When ordered Mg0.5Zn2.5Sb2 in P-42m is calculated with PET-OMat-S (machine-learned potential), the average volume per atom is 26.7 Å^3/atom.